Calculated properties

At the r²SCAN level, a Sb substitutional on Pb in PbSnTe$_{2}$ in No. 166 (25% Sb) shows a calculated energy gap between occupied and unoccupied states of 0.000 eV.
At the PBEsol+D3(BJ) level, InAlSbAs in No. 156 shows a calculated energy gap between occupied and unoccupied states of 0.000 eV.
According to HSEsol, a P substitutional on S (site 1 of 2) in 4H-stannic sulfide (1 in 16) has a calculated energy gap between occupied and unoccupied states of 0.434 eV, a net spin magnetization integrated over the cell of 1 μB and a highest spin moment of any atom of 0.265 μB.
At the B3LYP level, Sr substituting for Na (site 1 of 2) in Na3PaF8 in I4/mmm (1 in 6) (remark: doubtful: the k-mesh, or the interpolation on it, may be too coarse) shows a calculated energy gap between occupied and unoccupied states of 0.461 eV.
According to HSE06, Al$_{6}$C$_{3}$N$_{2}$ in No. 166 has a calculated energy gap between occupied and unoccupied states of 0.242 eV.
According to revPBE+D3(BJ), bismuth monotelluride in No. 164 has a calculated energy gap between occupied and unoccupied states of 0.095 eV.
According to AM05, CdZn$_{5}$S$_{3}$Te$_{3}$ in No. 156 has a calculated energy gap between occupied and unoccupied states of 0.016 eV.
According to PBE0@PBE, a neutral H interstitial in AlBN2 in P3m1 (under -1% of biaxial strain in the (0001) plane, 36-atom cell) has a calculated energy gap between occupied and unoccupied states of 2.409 eV, a net spin magnetization integrated over the cell of 1 μB and a highest spin moment of any atom of 0.125 μB.
According to HSE06@PBE, a La substitutional on Hf (site 3 of 3) in HfSiC$_{2}$ in No. 156 (1 in 12) has a calculated energy gap between occupied and unoccupied states of 1.103 eV, a net spin magnetization integrated over the cell of 1 μB and a highest spin moment of any atom of 0.209 μB.
According to LDA, neutral Ga on the In site (site 3 of 4) in In$_{4}$Ga$_{2}$P$_{3}$As$_{3}$ in No. 8 (36-atom cell) has a calculated energy gap between occupied and unoccupied states of 0.019 eV.
According to PBE, a neutral Si vacancy defect (site 1 of 2) in Ge$_{7}$Si$_{3}$ in No. 8 (30-atom cell) has a calculated energy gap between occupied and unoccupied states of 0.000 eV.
According to PBE, a S substitutional on N (next to 3 Ga and 3 In) in InGaAlN$_{3}$ in No. 8 (under +1.5% of biaxial strain in the (11-20) plane, 16.7% S) has a calculated energy gap between occupied and unoccupied states of 0.000 eV.
At the SCAN level, a neutral Cd interstitial in CdO in Fm-3m (32-atom cell) shows a calculated energy gap between occupied and unoccupied states of 0.000 eV.
According to r2SCAN+D4, a neutral Zn-on-Se antisite (next to 1 Mg and 3 Zn) in Cd3MgZn2S4Se2 in P3m1 (36-atom cell) has a calculated energy gap between occupied and unoccupied states of 0.000 eV.
At the HSE06@PBE level, neutral As on the Ga site (site 2 of 5) in Ga$_{5}$Al$_{3}$As$_{8}$ in No. 156 (48-atom cell) shows a calculated energy gap between occupied and unoccupied states of 0.683 eV.
According to PBEsol, a S substitutional on N (site 1 of 3) in In$_{3}$GaN$_{3}$As in No. 8 (under +1% of biaxial strain in the (11-20) plane (on the ordered crystal's own axes), 16.7% S) has a calculated energy gap between occupied and unoccupied states of 0.000 eV.